DFT results

[PET-OMat-S (machine-learned potential)] SrN6 (Fddd, no. 70): formation enthalpy = -0.29 eV atom⁻¹ [measured: formation enthalpy 8.8 kJ/mol, or 0.013 eV/atom (298 K)]